| formula | space group | system | method | remark | result |
|---|---|---|---|---|---|
| CaNi4S4O4 | C2/m | - | PET-OMat-S (machine-learned potential) | doubtful: it relaxed to a cell whose proportions differ from the given one's by over 8% | G_VRH 31.94 GPa; VRH Young's modulus 82.04 GPa; highest phonon frequency at q = 0 for the cell used in the calculation 638.6 1/cm; Voigt-Reuss-Hill Poisson ratio ν_VRH 0.284; v_L (polycrystal) 5.109 km/s; S-wave velocity of the polycrystalline material 2.805 km/s |
| NiAg2Zn3 | P4/mmm | - | DFT-r2SCAN | - | mean atomic volume 14 A^3/atom |
| KAlSeTe | I212121 | +2.4% uniaxial strain along [010] | PBEsol+D3(BJ) | doubtful: it relaxed to a cell whose proportions differ from the given one's by over 8% | strain-induced change in total energy 2.271 meV atom⁻¹; longitudinal stress in uniaxial tension (+) or compression (−) 1.063 GPa |
| Rh2PdZn3 | P4/mmm | -0.5% biaxial strain in the (100) plane | PBEsol+DMFT | - | largest long-lived d-shell local moment in the paramagnetic state 0.065 μ_B; largest instantaneous d-shell moment m_inst 1.041 μ_B; quasiparticle mass enhancement 1/Z 1.126 |
| Al3BP3Sb | P3m1 | - | DFT (LDA) | doubtful: it includes the strain energy of another functional's geometry | ΔE_f -0.1 eV atom⁻¹ |
| ordered LaSn0.25Ge0.75 | Cm | -2% biaxial strain in the (010) plane | DFT-HSE06 | - | mean atomic volume 27 A^3/atom |
| Pb2O3 | P21/c | +3% uniaxial strain along [100], other dimensions held | DFT-PBEsol | - | strain-induced change in total energy 5.674 meV atom⁻¹; longitudinal stress in uniaxial tension (+) or compression (−) 3.778 GPa |
| BaPd2Al | Pmmn | - | N12 | doubtful | mean density of states in a window of roughly ±0.2 eV centred on E_F 0.421 states/eV per atom |
| MgZn2In2Se6 | P1 | +1% biaxial strain in the (100) plane | PBEsol+D3(BJ) | - | calculated smallest valence-to-conduction band gap at the same k-point 0.885 eV |
| ordered Sn0.75Si0.25O2 | Cmmm | - | PET-OMAD-S (machine-learned potential) | - | lattice thermal conductivity (κ_xx + κ_yy + κ_zz)/3 at room temperature 22.61 W/(m·K); orientation-averaged phonon thermal conductivity at room temperature for isotopically pure material 23.52 W/(m·K) |
| In3PAsN | Imm2 | - | DFT-PBEsol | - | G_VRH 30.45 GPa; VRH Young's modulus 80.67 GPa; Voigt-Reuss-Hill Poisson ratio ν_VRH 0.325; empirically estimated Vickers hardness 4.597 GPa; v_L (polycrystal) 4.526 km/s; S-wave velocity of the polycrystalline material 2.305 km/s |
| HfZr4VN6 | P3m1 | - | DFT-HSE06 | not the ground state; doubtful | calculated E_g 0.0 eV |
| In5AlP6 | Pmm2 | - | DFT-PBEsol | - | electron effective mass m* 0.08 m_e |
| Mg4IrCu | I422 | - | r2SCAN-L | - | mean atomic volume 18 A^3/atom |
| SiTe | Cmc21 | - | SCAN+rVV10 | - | mean atomic volume 29 A^3/atom |
| CsClF6 | R-3m | - | DFT (LDA) | - | ΔE_f -1.5 eV atom⁻¹ |